DFT results

| Formula | Symmetry | System | Theory | Remark | E_form [eV atom⁻¹] |
|---|---|---|---|---|---|
| Cu2Se3 | R-3m | - | LDA | doubtful: it includes the strain energy of another functional's geometry | -0.05 |
| Pd3Pt3Ge8 | P2/m | P2/m order with 100% unlike pairs | TM | doubtful: it includes the strain energy of another functional's geometry | -0.33 |
| CdGe3C2 | P3m1 | - | r²SCAN | - | 0.87 |
| NiGaSe2 | P-4m2 | - | mBEEF | - | -0.34 |
| NbMoCo3Al3 | Pmm2 | - | r²SCAN | - | -0.17 |
| Cr3Co4Sn2 | P-3m1 | - | r²SCAN | not the ground state; doubtful: it includes the strain energy of another functional's geometry | 0.20 |
| CdCu8 | I4/mmm | - | MS-B86bl | doubtful: it includes the strain energy of another functional's geometry | 0.04 |
| WMo3S2Se6 | P3m1 | - | r²SCAN | doubtful: it includes the strain energy of another functional's geometry | -0.76 |
| Sr2V3O8 | C2/m | - | r²SCAN | - | -2.93 |
| Sn3Pb3S2Te4 | Pm | - | r²SCAN | doubtful: it includes the strain energy of another functional's geometry | -0.40 |
| Au2InSn | R3m | - | GGA-PBEsol | - | -0.13 |
| Rh3Ni5 | I-4m2 | - | rMS-RPBEl | doubtful: it includes the strain energy of another functional's geometry | 0.05 |
| C10H5ClF2P2OS | P-1 | - | PBEsol+D3 | doubtful: it includes the strain energy of another functional's geometry | -0.16 |
| Na2AlBO4 | I-4 | - | RPA@r2SCAN | doubtful: it includes the strain energy of another functional's geometry | -2.64 |
| titanium digermanide | I4/mmm | - | r²SCAN | - | -0.21 |
| Hg5S2Se2Te | C2/m | - | SOGGA | doubtful: it includes the strain energy of another functional's geometry | -0.06 |